At the r2SCAN+rVV10 level, the reaction Si-H* + SiMe3Cl → Si-Cl* + SiHMe3 (ligand's swap with surface hydrogen) on Si(100)-2×1 with both atoms of every dimer capped by a single H (periodic surface cell, 1.18 nm²) (remark: not checked against measurements) shows an adsorption energy of the reactant before it reacts (negative values mean binding) of -0.29 eV, a ΔE_rxn from the separated reactants to the separated products of 0.23 eV, an E(adsorbed products) − E(separated reactants), before desorption of -0.04 eV and an energy required to desorb the gaseous product of 0.27 eV.

According to RPBE//r2SCAN+rVV10, the etch step (*O)2ZrF2 + HCl(g) → (*O)ZrClF2···*OH (HCl adding across the Zr-O back bond; once the site has reacted with 1 HF; Zr in place of the reacting Si atom; the site also has a dative bond to *OH) on OH-terminated SiO2(101) (α-cristobalite, single silanols, 4.9 OH nm⁻²) (supercell cross-section 1.63 nm²) (remark: not checked against measurements) has a ΔE_ads prior to reaction (< 0 when bound) of 0.05 eV, a reaction energy ΔEr (product relative to isolated reactants) of -0.02 eV and a reaction energy from separated reactants to product at the most favorable site found of -0.16 eV.